Simulation summary

| Crystal | System | Functional | Remark | ¹¹⁵In hyperfine tensor average (A_xx + A_yy + A_zz)/3 [MHz] | A_min(¹¹⁵In) (hyperfine principal value of smallest magnitude) [MHz] | Principal ¹¹⁵In hyperfine coupling constant of intermediate magnitude [MHz] | ¹¹⁵In A-tensor principal value (largest by absolute value) [MHz] |
|---|---|---|---|---|---|---|---|
| low-density amorphous InGaZnO4 (5.53 g/cm³) | In atom (neighbours O at 2.09, 2.10, 2.17, 2.21, 2.32 and 2.40 Å; nearest metal Zn at 3.06 Å; 7.09 Å from the defect) at an O vacancy holding one H (charge 0; as H on metal; the missing O was bonded to 1 In, 2 Ga and 1 Zn; nearest metals Ga at 1.8 Å, In at 2.5 Å, Ga at 2.6 Å, Zn at 2.6 Å and Zn at 3.3 Å) | DFT-r2SCAN | not checked against measurements; a learned potential made the glass; it may ionize in a larger cell; this method's Ga and In couplings were 30 to 70% too small in two measured radicals; the isotropic part lacks core polarization; this form is never the stable one in HSE06 | 59.5 | 59.1 | 59.3 | 60.2 |